Formula; System; Functional; Remark; Energy change on splitting the molecule into two hydroxyl groups [eV]
one extra H2O molecule (intact or dissociated into two OH groups) in a-InGaZnO4 (cooling rate 270 K/ps); at a site beside a void where it rests at charge 0 as two hydroxyls, with O bonded to Ga at 1.99 Å, Zn at 2.02 Å, Zn at 2.03 Å, and O bonded to Ga at 2.03 Å, In at 2.26 Å, In at 2.46 Å; HSE06 (relaxed in HSE06); "a learned potential made the glass; not checked against measurements, and a related check on crystals missed; one site in one model"; -0.81